LaMgAl4 (F-43m) / r²SCAN / surface energy of the most stable facet and termination 0.78 J/m^2
tetragonal Ti$_3$NbIr$_2$ (#99) / r²SCAN / surface energy of the most stable facet and termination 2.26 J/m^2 / electron work function for the energetically most favorable surface orientation and termination 4.17 eV
orthorhombic Sc$_3$CoC$_4$ (#71) / r²SCAN / surface energy of the most stable facet and termination 1.95 J/m^2 / electron work function for the energetically most favorable surface orientation and termination 2.00 eV
orthorhombic GdMg$_2$Rh (#63) / r²SCAN / surface energy of the most stable facet and termination 0.82 J/m^2 / electron work function for the energetically most favorable surface orientation and termination 3.17 eV
tetragonal Sc$_3$MgRu$_2$ (#123) / r²SCAN / surface energy of the most stable facet and termination 0.82 J/m^2
monoclinic BaLaN$_4$ (#5) / r²SCAN / surface energy of the most stable facet and termination 0.37 J/m^2 / electron work function for the energetically most favorable surface orientation and termination 3.08 eV
tetragonal Sc$_5$Ru$_4$Au (#123) / r²SCAN / surface energy of the most stable facet and termination 0.99 J/m^2 / electron work function for the energetically most favorable surface orientation and termination 2.87 eV
trigonal Zr$_3$AsTe$_3$ (#156) / r²SCAN+rVV10 / surface energy of the most stable facet and termination 0.87 J/m^2 / electron work function for the energetically most favorable surface orientation and termination 4.87 eV
AlTi$_4$N$_3$ MAX phase / r²SCAN / surface energy of the most stable facet and termination 1.92 J/m^2 / electron work function for the energetically most favorable surface orientation and termination 3.48 eV
tetragonal Hf$_3$Tc$_2$Pd (#123) / r²SCAN / surface energy of the most stable facet and termination 1.74 J/m^2 / electron work function for the energetically most favorable surface orientation and termination 3.27 eV
Y3GaSi3 (Cmcm) / r²SCAN / surface energy of the most stable facet and termination 0.99 J/m^2
orthorhombic Ta$_3$GaSi (#65) / r²SCAN / surface energy of the most stable facet and termination 1.62 J/m^2 / electron work function for the energetically most favorable surface orientation and termination 4.48 eV